Calculated properties

Task: estimate the DFT (LDA) result for TlIn₃SbBi₃ in Amm2 ((001)-plane biaxial strain: +3%).
Answer: DOS near E_F (about ±0.2 eV) 0.436 states/eV per atom

Q: What does PET-OMat-S (machine-learned potential) give for ordered MoS₀.₂₅Te₁.₇₅ in Cm (remark: doubtful: it includes the strain energy of another functional's geometry)?
A: The E_f is -0.33 eV per atom.

Task: estimate the DFT-PBE result for 4H-silicon carbide in P6₃mc ((0001)-plane biaxial strain: -3%).
Answer: out-of-plane strain ε_⊥ for the (0001) orientation 0.610 %

Q: What does PET-MAD-S 1.6 (machine-learned potential) give for MgGeCS in Pmm2?
A: The bulk modulus K is 91 GPa.